Calculated properties

Calculations on AlBN2 (P3m1, #156) with PET-MAD-S 1.6 (machine-learned potential) yield a volume of 8 Å³/atom. With MACE-MPA-0 (machine-learned potential), we obtain for strontium scandate (Ama2, #40) (+1% biaxial strain in the (010) plane) an energy relative to the unstrained cell of 0.990 meV/atom and a mean in-plane stress, positive in tension of 0.900 GPa. Calculations on β-zirconium monosilicide (+2% biaxial strain in the (010) plane) with HSE yield a lowest optical phonon at the zone centre (negative if imaginary) of 145.1 cm⁻¹. With HSE, we obtain for ZrTiSi (I4/mmm) (+1.2% biaxial strain in the (001) plane) a density of states within about 0.2 eV of the Fermi level of 0.752 states/eV per atom, an energy relative to the unstrained cell of 4.058 meV/atom and a mean in-plane stress, positive in tension of 3.092 GPa. With r²SCAN, we obtain for Rb6OTe2 (P-3m1, #164) a mean electron effective mass of 0.31 m_e. With rMS-RPBEl, we obtain for Hf4GaPbAs6 (I-42m, #121) a density of states within about 0.4 eV of the Fermi level of 0.393 states/eV per atom. Calculations on Si3GeTe4I4 (P1, #1) with r2SCAN+D3(BJ) yield a volume of 36 Å³/atom. With r²SCAN, we obtain for HfNbMo2 (Pm, #6) an electron-phonon coupling constant λ of 0.681 and an electrons' mean free path at 300 K of 4.525 nm. Calculations on Na2SrPbI6 (R3, #146) with r2SCAN+D3(BJ) (remark: doubtful: it includes the strain energy of another functional's geometry) yield a formation energy of -1.6 eV/atom. With HSE, we obtain for KNa2AuSe2 (Pnnm, #58) an elastic Debye temperature of 163.9 K. Calculations on ruthenium (+3% uniaxial strain along [0001], other dimensions held) with EAM (force field) yield a lowest optical phonon at the zone centre (negative if imaginary) of 179.8 cm⁻¹. With PET-OMat-S (machine-learned potential), we obtain for Ti2RuSi2 (P4/mbm) (remark: without LO-TO splitting) a highest zone-center phonon frequency of 461 cm-1. Calculations on RbNaAg2Se2 (P-3m1, #164) with TPSSh yield a calculated band gap of 0.8 eV. With GGA-PBEsol, we obtain for Lu3Ni2O6 (I4/mmm) a formation energy of -2.6 eV/atom. Calculations on Zr2CN (P63/mmc, #194) with HSE yield a calculated band gap of 0.0 eV. Calculations on TiMoGe2Si2 (Amm2) with GGA-PBEsol yield a volume of 14 Å³/atom. Calculations on Cd2Al2S2Se3 (P-3m1, #164) with PBEsol+D3(BJ) yield a bulk modulus of 51 GPa. Calculations on ordered Sn0.5Si0.5Se2 (I-4, #82) with PET-OMat-S (machine-learned potential) yield an elastic constant C44 of 13.45 GPa, a Poisson's ratio (Hill average) of 0.217, a longitudinal speed of sound in a polycrystal of 2.365 km/s, a transverse speed of sound in a polycrystal of 1.421 km/s and an elastic Debye temperature of 148.4 K. With PET-OMat-S (machine-learned potential), we obtain for ZrTi3Ta4Si4 (I4mm, #107) a formation energy of -0.5 eV/atom. Calculations on La2PdTe (R-3m) with HSE03 yield a density of states within about 0.2 eV of the Fermi level of 0.487 states/eV per atom, a mean Fermi velocity of 2.036 10⁵ m/s, a shear modulus (Hill average) of 19.13 GPa, a Young's modulus (Hill average) of 51.47 GPa, an elastic constant C11 of 79.16 GPa and an elastic constant C12 of 38.11 GPa. Calculations on CsAgZnTe2 (I-4m2, #119) with PET-OMat-S+D3(BJ) (machine-learned potential) yield a formation energy of -0.5 eV/atom. Calculations on Sb3GaN4 (P3m1, #156) with r²SCAN yield a lowest optical phonon at the zone centre (negative if imaginary) of 49.45 cm⁻¹. Calculations on Zr4SnC2As (P-6m2, #187) with PET-OMAD-S (machine-learned potential) yield an elastic constant C44 of 104.8 GPa, a Poisson's ratio (Hill average) of 0.253, a longitudinal speed of sound in a polycrystal of 5.852 km/s, a transverse speed of sound in a polycrystal of 3.364 km/s and an elastic Debye temperature of 434.2 K. Calculations on TaRhNiCu (I-4m2, #119) with r2SCAN-L yield a density of states within about 0.2 eV of the Fermi level of 0.469 states/eV per atom and a mean Fermi velocity of 4.556 10⁵ m/s.